Computed values

PBEsol on HSE06 geometries gives a pair made of the magnesium vacancy and a nitrogen atom occupying an oxygen lattice site in B1 MgO (charge 0, spin 1/2, about Cs symmetry) (remark: this charge is never the stable one) a total net spin on magnesium atoms of 0.06 electrons, a total net spin on nitrogen atoms of 0.63 electrons and a total net spin on oxygen atoms of 0.32 electrons.
r2SCAN+rVV10//rev-vdW-DF2 predicts that H₂O₂* → OOH* + H* on Mo(110) already carrying 1.8 × 10¹⁴ CH₂CHCHCH₂/cm² (1.12 nm² cell) (remark: the same calculation in rev-vdW-DF2 missed its lab check on clean surfaces' barriers; the layer has a lower arrangement that the search missed; only an estimate, as no saddle converged; a reactant or product has no intact minimum) has a TS energy vs. gas-phase reactant of -0.58 eV.
r2SCAN on r2SCAN+rVV10 geometries predicts that the reaction Ta-N + HBr → Ta-Br + H-N of one molecule with one Ta-N bond in Ta₃N₅ glass (at one 1.94 Å bond picked for a low product, with the attacked Ta bonded to 5 N, and the leaving N to 3 Ta at angles of 100° and 102° to the bond) (remark: the same calculation in r2SCAN+rVV10 missed its lab check on reaction energies; a learned potential made the glass; other bonds change too; the search is unsure in glasses with a metal; the molecule falls apart with no barrier; the attacked bond doesn't fully break) has a net reaction energy E_rxn (reference: molecule in vacuum and empty glass matrix, negative values favorable) of -0.12 eV.
DFT-r2SCAN gives an interstitial Ag impurity in hydrogenated silicon carbonitride dielectric (amorphous SiCN:H, [H] = 21 at.%) (charge +1, mean over cells) (remark: the glass is a bond-switching model) an atoms-in-molecules charge of Ag at the migration TS of 0.49 e, a saddle-point net spin moment for migration of 0.0 μB, a closest-atom distance from Ag in the transition-state configuration for migration of 1.90 Å and an E_strain of the glass (transition state of migration) of -0.35 eV.
DFT-HSE06 gives the H-decorated V_O near the interface between Al₂O₃ and GaN(0001) (1.1 Å into the amorphous Al2O3 from interface 1, the Ga face, (0001), of GaN against Al2O3) (remark: one site in one model; the passivant doesn't stay bonded at the defect) a M_tot (spin) for charge state +2 of 1 μB, a d_min of the H atom (bond to O, q = +2) of 0.964 Å, an IAO atomic charge of H for the defect in charge state +2 of 0.38 e and a Hirshfeld spin on the main spin-bearing atom, Ga, q = +2 of 0.41 μB.
harmonic transition-state theory on rev-vdW-DF2 predicts that the step in which adsorbed PtF₆ and adsorbed H react to give adsorbed PtF₅ and adsorbed HF on Pt(111) (remark: this method missed its lab check on barriers; the path may rise further; only an estimate, as no saddle converged) has a log10 of the forward rate constant in site⁻¹ s⁻¹ at 200 °C and unit coverages of 8.3, a log10 of the forward rate constant in site⁻¹ s⁻¹ at 300 °C and unit coverages of 9.1, a log10 of the forward rate constant in site⁻¹ s⁻¹ at 400 °C and unit coverages of 9.7 and a 300 °C reverse rate constant per site at unit coverages, log10(k/s⁻¹) of 0.3.
DFT-HSE06 gives a beryllium atom occupying a carbon lattice site in 4H-SiC (4H polytype, charge +3, spin 1/2, on the quasi-cubic site of C, about C1 symmetry, nucleus: Si with 4 C at 1.87 to 1.89 Å, 3.07 Å from the atom with the most spin) (remark: the isotropic part lacks core polarization) a Fermi-contact hyperfine coupling a for silicon-29 of -34.1 MHz and an axial component b of the ²⁹Si hyperfine tensor (A∥ = a + 2b) of -0.89 MHz.
B2GP-PLYP-D3(BJ)//ωB97X-D3(BJ) gives gaseous RuMe(CO) (name: carbonyl(methyl)ruthenium) (remark: not checked against measurements; this method's vertical and adiabatic electronic energies are in an impossible order, so at least one is poor) an EA_v of 1.29 eV.